Calculated properties

LaZnSi (P63/mmc), neutral Zn vacancy, 24-atom cell, from the pure elements | HSE06 (remark: doubtful: it includes the strain energy of another functional's geometry) | defect formation energy: 1.7 eV
Cd3ZnS3Te (Cm, #8), (010) face, 10.3 Å film | r2SCAN | calculated smallest direct gap: 1.989 eV
MgHf3Pt2 (Pmc2_1, #26) | MACE-MPA-0 (machine-learned potential) (remark: without LO-TO splitting) | top optical phonon: 248 cm-1
Nb3WMo2 (Imma, #74) | PET-OMAD-S (machine-learned potential) | volume: 16 Å³/atom
Cu4SnSb (F-43m, #216), neutral antisite Sn on the Sb sublattice, 24-atom cell, from the pure elements | BEEF-vdW (remark: doubtful: it includes the strain energy of another functional's geometry) | defect formation energy: -0.3 eV
Hf2VC3 (P-3m1, #164), (10-10) face, 5.5 Å film | PBEsol+DMFT | calculated band gap: 0.0 eV
BaCa2Sn (Cmcm, #63) | PET-OMat-S (machine-learned potential) | bulk modulus: 21 GPa
Cu3NiTeSe3 (R3m, #160) | r2SCAN | density of states within about 0.4 eV of the Fermi level: 0.752 states/eV per atom | shear modulus (Hill average): 13.38 GPa | Young's modulus (Hill average): 35.13 GPa | energy of mixing from Cu3NiTe4 and Cu3NiSe4 in the P-43m structure: -6.737 meV/atom | Poisson's ratio (Hill average): 0.312 | longitudinal speed of sound in a polycrystal: 2.858 km/s
Fe5Co6Al (Immm, #71), (001) face, 6.0 Å film | PBEsol+DMFT | largest lasting moment of a d shell in the paramagnet: 2.585 μB | largest instantaneous moment of a d shell: 2.787 μB
VMoSi (P-62m), (10-10) surface, 23.0 Å film | HSE06 | calculated band gap: 0.0 eV
Ag2ZnBr4 (P-42m) | r2SCAN | mean electron mass: 0.30 m_e
Sc5Te3 (P6_3/mcm, #193), Mo atom occupying a Sc lattice site (5-fold site), 1 in 20 | HSE06 | density of states within about 0.4 eV of the Fermi level: 0.614 states/eV per atom
FrCoF3 (P6_3/mmc, #194), neutral Fr vacancy, 30-atom cell | r2SCAN | calculated gap between filled and empty levels: 0.000 eV
KGdTe2 (R-3m, #166) | r2SCAN | largest spin moment on one atom: 6.783 μB
ZrCrAlC (P-6m2, #187), (11-20) face, 4.6 Å film | PBEsol | density of states within about 0.2 eV of the Fermi level: 0.550 states/eV per atom | largest spin moment on one atom: 0.000 μB
Ca2TaPt3Si4 (C222, #21), Ni atom occupying a Pt lattice site (4-fold site), 1 in 9 | MACE-MPA-0 (machine-learned potential) | substitution energy: 1.2 eV
ZrNbMo2Cr4C4 (I4mm, #107) | r2SCAN+rVV10 | energy of formation: -0.2 eV/atom
Cu3NiAl6 (Amm2, #38) | HSE06 (remark: doubtful: the cell and its end members may not have kept one structure) | energy of mixing from Ni2Al3 and Cu2Al3 in the I4/mmm structure: 23.57 meV/atom
Ti2Mo2SeTe7 (P3m1) | r2SCAN+rVV10 | lattice constant a: 3.604 Å | lattice constant c: 27.76 Å
CoNi2 (C2/c, #15) | PBEsol (remark: without LO-TO splitting) | top optical phonon: 306 cm-1
HfTi5In6 (Immm, #71) | SevenNet-l3i5 (machine-learned potential) (remark: without LO-TO splitting) | top optical phonon: 203 cm-1
Mg6InSn (P4/mmm, #123) | HSE06 (remark: doubtful) | density of states within about 0.4 eV of the Fermi level: 0.387 states/eV per atom
GdFeO3-type YVO3, (100) face, 11.2 Å film | r2SCAN | largest spin moment on one atom: 1.618 μB
La4HfAs5 (I4, #79), (100) face, 9.4 Å film | HISS | calculated band gap: 0.0 eV